Simulation summary

formula	symmetry	system	theory	E_form [eV]
Bi2Sb2Te3	R-3m	neutral Sb vacancy, 28-atom cell, from the pure elements	SevenNet-0 (machine-learned potential)	0.28